First-principles data

We ran r2SCAN on HSE06 geometries on a Mn dopant on a La site (Mn_La) in A-lanthana (charge +2, spin 1, about C3v symmetry, nucleus: La with 7 O at 2.32 to 2.85 Å, 3.43 Å from the atom with the most spin, mean of 3 alike) and found that its net spin within the atom's Voronoi cell is 0.005 electrons.

We ran DFT-PBEsol on the W cluster of 6 atoms on the hydroxylated α-Al2O3(0001) surface, with 15.3 bridging OH per nm² (most favorable adsorption geometry found, cluster unreacted with the surface) (remark: the same calculation in r2SCAN+rVV10 missed its lab check; the intact adatom is only metastable; rests on an intact structure that is metastable against reacting with the surface) and found that its energy gain per atom on clustering of isolated adatoms (positive if clustering is favourable) is 4.54 eV.

When an ordered monolayer of the carboxylic acid C12H25NO2 (R-COOH → RCOO* + ½ H2, R = 11-aminoundecyl) on unmodified gold (111) (surface density 3.92 molecules per nm², 2 in each cell) is calculated with BEEF-vdW on rev-vdW-DF2 geometries (remark: not checked against measurements; without the herringbone reconstruction), the average reaction energy per adsorbate (uncoated surface and gas as reference, negative = favourable) is -0.05 eV and the work function of the unfunctionalized surface is 5.39 eV.

When an O vacancy (0.9 Å outside the electrode's outer plane; nearest its centre are Hf at 1.8 Å, Ti at 1.9 Å and Ti at 2.0 Å) in a stack of monoclinic HfO2(001) between TiN(111) electrodes is calculated with PBEsol on r2SCAN geometries (remark: atoms' shifts narrowly missed their lab check; one small model of the interface), the defect-induced Ti 2p BE shift in the initial-state approximation (one atom, 3.4 Å from the defect center) is 0.05 eV, the defect-induced Hf 4f BE shift in the initial-state approximation (one atom, 3.5 Å from the defect center) is -0.14 eV, the defect-induced O 1s BE shift in the initial-state approximation (one atom, 3.6 Å from the defect center) is 0.07 eV and the defect-induced Ti 2p BE shift in the initial-state approximation (one atom, 3.6 Å from the defect center) is -0.02 eV.